First-principles data

We ran DFT-r2SCAN on Ba8IrPt2In in P2/m, no. 10 and found that its indium 5s occupation number per atom is 1.7, its In 5s-band center vs. EF (occupied states) is -5.07 eV, its indium 5p occupation number per atom is 3.1 and its In 5p-band center vs. EF (occupied states) is -0.78 eV.